DFT results

magnesium selenate (MgSeO4) (Cmcm, No. 63), Cr_Mg center
functional: r2SCAN with HSE06 band edges
remark: further charges may be stable
(-2/-4) thermodynamic transition level below the conduction band edge: 0.28 eV

Ca6HfO8 (Fm-3m, No. 225), Hf_Ca center
functional: r2SCAN with HSE06 band edges
(0/-1) thermodynamic transition level below the conduction band edge: 0.31 eV

tetragonal barium titanate (P4mm, No. 99), Hf_Ba center
functional: DD-RSH-CAM
remark: further charges may be stable; By its imaginary polar vibration the perfect crystal would distort at 0 K, and these numbers are for the undistorted form; this method failed its lab check on such levels
(+2/+1) thermodynamic transition level below the conduction band edge: 0.75 eV

LiNbO3-type zinc metatitanate (R3c, No. 161), V_O center
functional: DD-RSH-CAM
remark: further charges may be stable
(0/-1) thermodynamic transition level below the conduction band edge: 1.06 eV

Li8Ta2O9 (P-1, No. 2), Ta_Li center, site 2i at 0.29 0.63 0.05
functional: r2SCAN with HSE06 band edges
remark: further charges may be stable
(-1/-2) thermodynamic transition level below the conduction band edge: 0.17 eV

Ba2VN3 (Cmce, No. 64), Ba_i center
functional: r2SCAN with HSE06 band edges
remark: further charges may be stable
(+2/+1) thermodynamic transition level below the conduction band edge: 0.18 eV

NiAs-type BaO (P63/mmc), O vacancy
functional: r2SCAN with HSE06 band edges
remark: further charges may be stable
(+2/+1) thermodynamic transition level below the conduction band edge: 1.50 eV
donor ionization energy (+1/0): 0.32 eV

ScVO2(SeO3)2 (P2_1/c, No. 14), Sc_V center
functional: r2SCAN with HSE06 band edges
remark: further charges may be stable
(-2/-3) thermodynamic transition level below the conduction band edge: 0.42 eV

indium niobate (InNbO4) (C2/m, No. 12), Nb_In center
functional: r2SCAN with HSE06 band edges
(+2/+1) thermodynamic transition level below the conduction band edge: 1.23 eV
donor ionization energy (+1/0): 0.88 eV
(0/-1) thermodynamic transition level below the conduction band edge: 0.20 eV

potassium uranate (K2UO4) (I4/mmm, No. 139), Sm_U center
functional: r2SCAN with HSE06 band edges
remark: 4f levels left out
(-2/-3) thermodynamic transition level below the conduction band edge: 0.79 eV

ordered BaZr0.5Ti0.5O3 (Fm-3m, No. 225), Nb_Zr center
functional: DD-RSH-CAM
remark: further charges may be stable
donor ionization energy (+1/0): 0.67 eV

Sr2TaN3 (C2/c, No. 15), S_N center, site 8f at 0.17 0.34 0.37
functional: r2SCAN with HSE06 band edges
(-1/-2) thermodynamic transition level below the conduction band edge: 0.19 eV

GeO glass (atomic ratio Ge:O = 33.3:66.7), W_Ge center, mean over sites
functional: hybrid DFT (HSE06)
remark: this method failed its lab check; a learned potential made the glass
(0/-1) thermodynamic transition level below the conduction band edge: 0.23 eV

YSc2N3 (P-3m1, No. 164), N_i center
functional: r2SCAN with HSE06 band edges
remark: further charges may be stable
(0/-1) thermodynamic transition level below the conduction band edge: 0.09 eV

BaAl4O7 (Pmn2_1, No. 31), Ba_i center
functional: r2SCAN with HSE06 band edges
remark: further charges may be stable
(+2/+1) thermodynamic transition level below the conduction band edge: 0.82 eV

2H-molybdenum disulfide (P6_3/mmc, No. 194), Er_Mo center
functional: hybrid DFT (HSE06)
remark: further charges may be stable; 4f levels left out; this method failed its lab check on such levels
(0/-1) thermodynamic transition level below the conduction band edge: 1.24 eV

In2SnO5 (Cmcm, No. 63), Fe_Sn center
functional: r2SCAN with HSE06 band edges
remark: further charges may be stable
(0/-1) thermodynamic transition level below the conduction band edge: 0.69 eV

CdZnO2 (Pna21), O vacancy, site 4a at 0.06 0.61 0.36
functional: r2SCAN with HSE06 band edges
remark: further charges may be stable
(+2/0) thermodynamic transition level below the conduction band edge: 0.27 eV

Bi6SeO12 (R-3, No. 148), Sn_Bi center
functional: r2SCAN with HSE06 band edges
(0/-1) thermodynamic transition level below the conduction band edge: 0.15 eV

NaAgZnF4 (Imma, No. 74), Zn_Na center
functional: r2SCAN with HSE06 band edges
remark: further charges may be stable
(+1/-1) thermodynamic transition level below the conduction band edge: 0.28 eV

BaZn2(AsO4)2 (P2_1/c, No. 14), Cr_Zn center, site 4e at 0.08 0.69 0.06
functional: r2SCAN with HSE06 band edges
remark: further charges may be stable
(0/-1) thermodynamic transition level below the conduction band edge: 0.99 eV

Ag2Ta4O11 (R-3c), interstitial Ag
functional: r2SCAN with HSE06 band edges
(+1/-1) thermodynamic transition level below the conduction band edge: 0.31 eV

ZnAu2F8 (P2_1/c, No. 14), Au_Zn center
functional: r2SCAN with HSE06 band edges
(0/-1) thermodynamic transition level below the conduction band edge: 0.60 eV

brookite TiO2 (Pbca), F on O's site, site 8c at 0.18 0.51 0.35
functional: DD-RSH-CAM
remark: further charges may be stable
donor ionization energy (+1/0): 0.52 eV